Simulation summary

Formula & Symmetry & Case & Method & Remark & Energy to exchange two nearby atoms [eV] \\
\hline
LiH2C5O4 & P-1 & C and O on each other's sites, charge: 0 & r2SCAN & ends as another defect, in which an exchanged atom lies far from the site that it was given & 4.35 \\
NdHO & #129 & H/O site exchange, charge: 0 & r2SCAN & - & 0.27 \\
B1 NbC & - & C/Nb site exchange, charge: 0 & r2SCAN & - & 14.26 \\
MgZnSe2 & Cm & Mg and Zn on each other's sites, charge: 0 & r2SCAN+rVV10 & - & 0.00 \\